Simulation summary

When a (201)-oriented surface of BaPdSi (#198) is calculated with r²SCAN, the surface energy is 0.9 J m-2.
When GeSi<sub>3</sub>Te<sub>4</sub> (#221) is calculated with r²SCAN+rVV10, the E<sub>form</sub> is 0.2 eV per atom.
We ran r²SCAN on Cs3ScSe3 (C2/m) and found that its magnetization M is 0.0 μB/atom.
When interstitial C in HfTaC (Pnma) is calculated with r²SCAN, the interstitial carbon binding energy is 1.33 eV, the volume occupied by a single inserted C atom is 2.7 Å3 and the Δμ<sub>tot</sub> of the cell upon incorporation of a single C atom is 0.00 μB.
When BiInO2 (P63/mmc) is calculated with r²SCAN, the magnetization M is 0.0 μB/atom.
When alpha-silver metavanadate is calculated with HSE06, the calculated smallest direct gap is 3.36 eV.
When the (20-21) surface of SrPd3Cu2 (P6/mmm) is calculated with r²SCAN+rVV10, the surface energy is 1.6 J m-2.
When HgCdTe<sub>2</sub> (#115) is calculated with QSGW with the vertex, the bandgap E<sub>g</sub> (QSGW + vertex) is 0.91 eV and the minimum direct band gap from QSGW with vertex corrections is 0.91 eV.
When Hg3Cd8OsSe12 (P1) is calculated with r²SCAN+rVV10, the magnetization M is 0.0 μB/atom.
We ran r²SCAN+rVV10 on PbSnTe<sub>2</sub> (#166) and found that its calculated smallest direct gap is 0.54 eV.
When EuCuH<sub>3</sub> (#221) is calculated with r²SCAN, the mass density is 7.29 g/cm³, the formation energy ΔE<sub>cp</sub> relative to the most competing phases is 41 meV atom⁻¹, the cohesion energy is 3.02 eV per atom and the total DOS at the Fermi energy is 0.04 per eV per atom.
We ran r²SCAN on a (100)-oriented surface of ZrCuGa<sub>2</sub> (#123) and found that its surface energy is 1.6 J m-2.